Calculated properties

When an O atom (bonded to 3 In and 1 Ga; 2.41 Å from the defect) at an O vacancy holding one H (charge +1; as H on metal; the missing O was bonded to 3 In and 1 Ga; nearest metals Ga at 1.9 Å, In at 2.1 Å, In at 2.3 Å, In at 2.7 Å and In at 3.6 Å) in indium gallium oxide (amorphous, 1 In per 2 Ga) is calculated with HSE06 on r²SCAN geometries (remark: such values missed their lab check; a learned potential made the glass), the ¹⁷O quadrupolar coupling constant C_Q is -1.95 MHz.